| Compound | Symmetry | System | measured | Functional | Remark | Result |
|---|---|---|---|---|---|---|
| Zn2SiO4 | I-42d | at 2.5 GPa | Zn2SiO4 (willemite, R-3) at ambient pressure: band gap = 5.4 eV | r2SCANh | - | calculated lowest direct bandgap 4.451 eV |
| C8H8I4 | P21/c | - | - | HSE06+D3 | - | average distance from the I site to its first coordination shell 2.092 Å |
| Hf2N3Zr2 | R3m | - | - | DFT (r2SCAN) | - | mean density of states in a window of roughly ±0.2 eV centred on EF 0.633 states/eV per atom |
| As4In7PSb2 | R3m | - | - | DFT-PBEsol | - | elastic tensor component C44 21.53 GPa; Voigt-Reuss-Hill Poisson ratio ν_VRH 0.300; calculated Vickers hardness (empirical relation) 3.621 GPa; polycrystalline longitudinal elastic wave velocity vl 3.897 km s⁻¹; vt (polycrystal) 2.082 km s⁻¹; Debye temperature from elastic constants 224.0 K |
| IrV7 | I4/mmm | - | - | DFT-PBEsol | - | cell volume per atom 12.9 Å^3/atom |
| AlAs7B6 | R3 | - | - | GFN1-xTB (tight binding) | - | VRH shear modulus G 98.86 GPa; E_Hill 239.2 GPa; elastic tensor component C11 279.2 GPa; elastic tensor component C12 68.93 GPa; elastic tensor component C13 59.67 GPa |
| CO2 | Cmce | - | - | hybrid DFT (HSE06) | doubtful: it includes the strain energy of another functional's geometry | formation enthalpy -1.33 eV atom⁻¹ |
| CdN3VZn | Cm | - | - | hybrid DFT (HSE06) | - | calculated band gap 2.33 eV |
| InS6Y3 | Cmc2_1 | - | - | DFT (r2SCAN) | doubtful | direction-averaged hole mass mh (harmonic mean) 0.691 mₑ |
| In3Ga2P2Sb3 | C2 | - | - | hybrid DFT (HSE06) | - | calculated band gap 0.81 eV |
| C6H7NO3 | P2_1/m | - | - | r2SCAN+D3(BJ) | - | d_max from O to its first coordination shell 1.448 Å |
| Sc4SbS2 | Cmcm | -3% biaxial strain in the (001) plane | - | DFT (r2SCAN) | - | d_max from Sb to its first coordination shell 2.922 Å; perpendicular strain ε⊥ along the (001) normal 2.912 % |
| HfTi3O8 | Immm | - | - | DFT (r2SCAN) | - | unit-cell edge length a 6.051 Å; lattice parameter b 6.561 Å; c-axis lattice parameter 6.613 Å; theoretical density 5.694 g/cc; mean distance to the closest neighbouring atom 1.962 Å |
| Co2RuV | P4/mmm | - | - | vdW-DF-cx | - | mean density of states in a window of roughly ±0.2 eV centred on EF 0.979 states/eV per atom; avg. Fermi velocity vF 3.343 10⁵ m/s |
| TeZr2 | Cmcm | (010) biaxial strain, ε = -3% | - | hybrid DFT (HSE06) | - | cell volume per atom 21.3 Å^3/atom |
| C2Si5Sn | Pmm2 | - | - | PET-OMAD-S (machine-learned potential) | without LO-TO splitting | highest Γ-point phonon frequency 934 cm⁻¹ |